- Tl3SbO3 (space group R3m, rhombohedral): HSE06 hybrid DFT net spin moment 0.0 Bohr magnetons per atom
- ZnBeF4 (space group Cmcm): r²SCAN, with polar phonons by Feynman's polaron electron large-polaron effective mass 1.406 m_0